Task: estimate the HSE06+D3 result for AsCl3 (P212121).
Answer: ΔHf -0.83 eV atom⁻¹

Task: estimate the DFT (r2SCAN) result for CsCaBi (P4/nmm).
Answer: ΔHf -0.93 eV atom⁻¹

Task: estimate the DFT (r2SCAN) result for LiLaAlGe2 (#156).
Answer: ΔHf -0.53 eV atom⁻¹

Q: What does DFT (r2SCAN) give for La3ScO6 (#148)?
A: The ΔHf is -3.73 eV atom⁻¹.

Task: estimate the DFT (r2SCAN) result for Zn2In2O5 (#160).
Answer: ΔHf -1.66 eV atom⁻¹

Q: What does r2SCANh give for Cs2CuMnCl6 (#12)?
A: The ΔHf is -1.74 eV atom⁻¹.

Task: estimate the DFT (r2SCAN) result for Mn2RuGe (#216).
Answer: ΔHf -0.22 eV atom⁻¹

Q: What does DFT (r2SCAN) give for Ti3MnB4 (#47)?
A: The ΔHf is -0.87 eV atom⁻¹.

Task: estimate the DFT-LDA result for Mg14AlBi (#187).
Answer: ΔHf -0.02 eV atom⁻¹

Task: estimate the DFT (r2SCAN) result for Sr2Ca2Sb2O (#139).
Answer: ΔHf -1.90 eV atom⁻¹

Task: estimate the DFT (r2SCAN) result for CaNi2SiP (P4/nmm).
Answer: ΔHf -0.82 eV atom⁻¹

Task: estimate the hybrid DFT (HSE06) result for Si.
Answer: ΔHf 0.00 eV atom⁻¹

Q: What does DFT (r2SCAN) give for BaTe2 (#140)?
A: The ΔHf is -1.43 eV atom⁻¹.

Task: estimate the DFT (PBEsol) result for Y12Ni6Pb (#204).
Answer: ΔHf -0.38 eV atom⁻¹

Q: What does DFT (r2SCAN) give for Co3PdN (Pm-3m)?
A: The ΔHf is -0.02 eV atom⁻¹.

Q: What does DFT (r2SCAN) give for Hf2ZnC (#194)?
A: The ΔHf is -0.61 eV atom⁻¹.

Q: What does DFT (r2SCAN) give for Fe7Al3 (#12)?
A: The ΔHf is -0.17 eV atom⁻¹.

Q: What does DFT (r2SCAN) give for KLiBeO2 (#15)?
A: The ΔHf is -2.19 eV atom⁻¹.

Task: estimate the DFT (r2SCAN) result for Fe3Co2 (#166).
Answer: ΔHf -0.16 eV atom⁻¹

Q: What does DFT (r2SCAN) give for TiCo5 (#65)?
A: The ΔHf is -0.10 eV atom⁻¹.

Task: estimate the DFT (r2SCAN) result for YNi6Zn6 (#71).
Answer: ΔHf -0.29 eV atom⁻¹

Task: estimate the DFT (r2SCAN) result for Nb8Mn (I4/mmm).
Answer: ΔHf 0.02 eV atom⁻¹

Q: What does DFT (r2SCAN) give for Ag2BeSnTe4 (#121)?
A: The ΔHf is -0.20 eV atom⁻¹.

Task: estimate the DFT (r2SCAN) result for BaAlSiH (#156).
Answer: ΔHf -0.55 eV atom⁻¹

Q: What does DFT (r2SCAN) give for BaCaSn2O6 (#123)?
A: The ΔHf is -2.39 eV atom⁻¹.

Q: What does r2SCAN+rVV10 give for LiSnSe2 (#8)?
A: The ΔHf is -0.80 eV atom⁻¹.

Q: What does DFT (r2SCAN) give for Ta3O7F (#65)?
A: The ΔHf is -3.10 eV atom⁻¹.

Task: estimate the DFT (r2SCAN) result for C6H5N3 (#11).
Answer: ΔHf 0.13 eV atom⁻¹

Task: estimate the DFT (r2SCAN) result for V2GaSn2 (#64).
Answer: ΔHf -0.14 eV atom⁻¹

Task: estimate the DFT (r2SCAN) result for Fe8Pt (#139).
Answer: ΔHf -0.11 eV atom⁻¹

Q: What does rev-vdW-DF2 give for Ge2AsS2 (#12)?
A: The ΔHf is -0.11 eV atom⁻¹.

Task: estimate the DFT (r2SCAN) result for Sc2Ni3Ge4 (#64).
Answer: ΔHf -0.60 eV atom⁻¹